{"formula": "CH2CH* dissociation to CH2C* + H* at the (100) surface of rhodium", "xc": "harmonic transition-state theory on rev-vdW-DF2", "remark": "this method missed its lab check on barriers", "log₁₀ of the forward rate constant kf (s⁻¹) at 200 °C": 9.5, "log₁₀ of the forward rate constant kf (s⁻¹) at 300 °C": 10.2, "log₁₀ of the forward rate constant kf (s⁻¹) at 400 °C": 10.7, "lg(k_rev/s⁻¹) at 300 °C, site-normalised, unit coverages": 6.0}
{"formula": "wet-etch step in which aqueous H2F3⁻ breaks the Si-O bond of the SiO2 cluster model SiF3-OSiH3", "case": "3 additional explicit water molecules, 1 M etchant, associative mechanism", "xc": "ωB97M-V/SMD//B3LYP-D4", "remark": "this method missed its lab check", "G(TS2) − G(separated reactants) at 25 °C (TS2: Si–F formation + 4 H transfers) [kJ/mol]": 1.6, "ΔG of the second intermediate vs. separated reactants (adduct, 25 °C) [kJ/mol]": -42.7, "ΔG(separated reactants → Si-O cleavage TS3) at 25 °C [kJ/mol]": -17.7}
{"formula": "diffusion of H along the Σ3 (112) symmetric tilt grain boundary with a [1-10] tilt axis in bcc Mo", "xc": "DFT (r2SCAN)", "remark": "this method missed its lab check", "diffusion barrier of interstitial H along [1-10] [eV]": 0.46, "diffusion barrier of interstitial H along [11-1] [eV]": 0.51}
{"formula": "free-standing β-Ga2O3 (010) slab (C2/m phase) with 10 cation layers", "case": "indexed with a = 12.2 Å, b = 3.0 Å, c = 5.8 Å, coverage of 2 H2O per 69 Å² on each surface", "xc": "r2SCAN+rVV10", "remark": "not checked against measurements; sensitive to the arrangement of H", "avg. bond length (cation layer no. 1 from the higher-vacuum-level surface) [Å]": 1.864, "avg. bond length (cation layer no. 2 from the higher-vacuum-level surface) [Å]": 1.892, "avg. bond length (cation layer no. 3 from the higher-vacuum-level surface) [Å]": 1.930, "avg. bond length (cation layer no. 4 from the higher-vacuum-level surface) [Å]": 1.928, "avg. bond length (cation layer no. 5 from the higher-vacuum-level surface) [Å]": 1.930, "avg. bond length (cation layer no. 6 from the higher-vacuum-level surface) [Å]": 1.928}